[ωB97M-V without VV10//ωB97X-D3(BJ)] gaseous Mo(C2Me2)(CO)5, name: (2-butyne)pentacarbonylmolybdenum: electric dipole moment = 4.30 D
[ωB97M-V without VV10//ωB97X-D3(BJ)] gaseous MnEt(CO)4, name: tetracarbonyl(ethyl)manganese: electric dipole moment = 2.32 D
[rev-vdW-DF2] gaseous Os(CO)4Cl2, derived from the crystal (space group C2/c, 2 formula units per primitive cell): electric dipole moment = 4.02 D, lowest harmonic wavenumber = 65 1/cm, average osmium–chlorine bond length = 2.422 Å, average osmium–carbon bond length = 1.950 Å
[ωB97M-V without VV10//ωB97X-D3(BJ)] gaseous Sc(allyl)3, name: tris(allyl)scandium: electric dipole moment = 0.31 D